Computed values

Task: estimate the RPBE result for interstitial H at the coincidence interface of tetragonal MoSi2(110) with Ti(0001) (area per solute 0.71 nm², surface cell ratio 4:9, relative rotation 0.1°, residual Ti strain 2.8% / 2.5%) (remark: the same calculation in r2SCAN missed its lab check; an idealized interface, with no sites tried inside the Ti; the conductor would break within itself first).
Answer: Rice-Wang ΔW_sep per solute, solute retained on the cleaved Ti surface (< 0 embrittling) -0.57 eV

Q: What does RPBE give for P substituting for Cu at the metastable form of the Σ5 (310)[001] symmetric tilt grain boundary in θ-CuAl2 (one solute atom per 0.91 nm²) (remark: not checked against measurements)?
A: The ΔW_sep per solute atom (Rice-Wang), solute at the most stable site of either fracture surface, negative for embrittlement is -0.53 eV.

Q: What does DFT-r2SCAN give for C at the Ir(111)/β-Si3N4(0001) coincidence interface (A = 1.60 nm² per solute, coincidence lattice of 25:3 surface meshes, azimuthal rotation 30°, Si3N4 strained by 3.2% and 3.2%) (remark: this method missed its lab check; an idealized interface, with no sites tried inside the Si3N4; includes a transfer of charge that parted faces wouldn't have)?
A: The Rice-Wang ΔW_sep per solute, solute retained on the cleaved Si3N4 surface (< 0 embrittling) is 1.37 eV and the ΔW_sep (solute on the Si3N4 fracture surface) is 0.14 J/m².

Task: estimate the DFT-PBEsol result for Ti at the Σ3 (112)[1-10] symmetric tilt grain boundary in fcc Cu (one solute atom per 0.63 nm²) (remark: only its sign in r2SCAN was checked against measurements).
Answer: ΔW_sep per solute atom (Rice-Wang), solute at the most stable site of either fracture surface, negative for embrittlement 0.07 eV

Q: What does RPBE give for C at the Cu(111)/B1-TaN(111) CSL interface (Ta termination) (A = 0.72 nm² per solute, coincidence lattice of 13:9 surface meshes, azimuthal rotation 13.9°, TaN strained by -2.3% and -2.3%) (remark: the same calculation in r2SCAN missed its lab check; an idealized interface, with no sites tried inside the TaN; the partner has distorted; the conductor would break within itself first)?
A: The Rice-Wang ΔW_sep per solute, solute retained on the cleaved Cu surface (< 0 embrittling) is 1.80 eV.

Task: estimate the DFT-PBEsol result for S_Si substitutional defect at the coincidence-site interface of tetragonal-phase MoSi2(110) and Ta-terminated WC-structured TaN(0001) (A = 0.71 nm² per solute, coincidence lattice of 4:9 surface meshes, azimuthal rotation 0.1°, TaN strained by 2.8% and 2.5%) (remark: the same calculation in r2SCAN missed its lab check; an idealized interface, with no sites tried inside the TaN; the conductor would break within itself first).
Answer: Rice-Wang ΔW_sep per solute, solute retained on the cleaved TaN surface (< 0 embrittling) -3.04 eV

Q: What does RPBE give for fluorine at the Σ9 (221)[1-10] symmetric tilt grain boundary in bcc molybdenum (1 solute atom per 0.89 nm²) (remark: only its sign in r2SCAN was checked against measurements)?
A: The Δ(2γ_int) per solute atom in the Rice-Wang model, solute in the as-cleaved position (negative = embrittling) is -2.66 eV.

Q: What does DFT-PBEsol give for Mn substituting for Si at the coincidence interface of C54 TiSi2(001) with Si-terminated 3C-SiC(111) (one solute atom per 0.59 nm², matched at 3:7 surface cells, rotated by 10.7°, SiC strained by 1.6% and 1%, with a the shortest axis and c the longest) (remark: the same calculation in r2SCAN missed its lab check; an idealized interface, with no sites tried inside the SiC; includes a transfer of charge that parted faces wouldn't have)?
A: The Rice-Wang ΔW_sep per solute, solute retained on the cleaved SiC surface (< 0 embrittling) is 2.04 eV.